[r2SCAN shifted to the HSE06 gap + spin-orbit coupling] BiTe2 (space group #12): calculated offset of the absorption onset above the band gap = 0.14 eV, direct absorption edge (α = 10 μm⁻¹) = 0.88 eV, direct optical absorption coefficient α at λ = 589 nm = 61 per μm, ideal PCE at 0.5 μm absorber thickness (direct transitions only) = 2.1 %
[r2SCAN shifted to the HSE06 gap] o-CsCu5S3: calculated offset of the absorption onset above the band gap = 0.51 eV, direct absorption edge (α = 10 μm⁻¹) = 2.08 eV, direct optical absorption coefficient α at λ = 589 nm = 10 per μm, ideal PCE at 0.5 μm absorber thickness (direct transitions only) = 21.1 %
[r2SCAN+U shifted to the HSE06 gap] Ba3U2NpO9 (space group C2/m): calculated offset of the absorption onset above the band gap = 0.18 eV, direct absorption edge (α = 10 μm⁻¹) = 3.66 eV, direct optical absorption coefficient α at λ = 589 nm = 0.00 per μm, ideal PCE at 0.5 μm absorber thickness (direct transitions only) = 13.8 %
[r2SCAN shifted to the HSE06 gap] CeTh2N4 (space group #55): calculated offset of the absorption onset above the band gap = 0.66 eV, direct absorption edge (α = 10 μm⁻¹) = 2.84 eV, direct optical absorption coefficient α at λ = 589 nm = 0.00 per μm, ideal PCE at 0.5 μm absorber thickness (direct transitions only) = 8.1 %